PET-OMat-S (machine-learned potential) run on InBSb2 [P3m1] finished: shear modulus (VRH average) = 15.39 GPa, Hill-averaged Young's modulus = 41.50 GPa, c11 = 57.40 GPa, c12 = 25.13 GPa, c13 = 50.44 GPa, c33 = 98.87 GPa
PBE+D3(BJ) run on Zr2Hf3Se10 [P-3m1] finished: shear modulus (VRH average) = 27.00 GPa, Hill-averaged Young's modulus = 65.04 GPa, c11 = 118.1 GPa, c12 = 23.15 GPa, c13 = 9.01 GPa, c33 = 47.39 GPa